Simulation summary

compound & case & functional & remark & result \\
\hline
H2O2 adsorbed on Rh(111) precovered with 1.9 (EtCp) per nm² & 1.57 nm² cell & rev-vdW-DF2 & - & Bader charge on the adsorbate (net) -0.11 e; ΔΦ$_{ads}$ 0.18 eV; highest-frequency harmonic mode of the adsorbate 3336 1/cm \\
Ni(tmeda)(CH3)Cl adsorbed on Al-terminated NiAl(100) & tmeda: tetramethylethylenediamine & rev-vdW-DF2 & a bond is so stretched that an adsorbate may be little more than its pieces & Bader charge on the adsorbate (net) -2.18 e; change in work function due to adsorption of one adsorbate per 1.49 nm² -0.77 eV; highest-frequency harmonic mode of the adsorbate 3069 1/cm \\
AlCl4 adsorbed on the ZrAl3(110) surface, D0₂₃ structure, Al-terminated & - & rev-vdW-DF2 & - & Bader charge on the adsorbate (net) -2.09 e; change in work function due to adsorption of one adsorbate per 1.47 nm² 0.46 eV; highest-frequency harmonic mode of the adsorbate 310 1/cm \\
CpH adsorbed on Ni-terminated δ-Ni2Si(100) (axes b < a < c) precovered with 15.3 Si per nm² & 1.05 nm² cell & rev-vdW-DF2 & - & Bader charge on the adsorbate (net) -1.01 e; ΔΦ$_{ads}$ -0.48 eV; highest-frequency harmonic mode of the adsorbate 3119 1/cm \\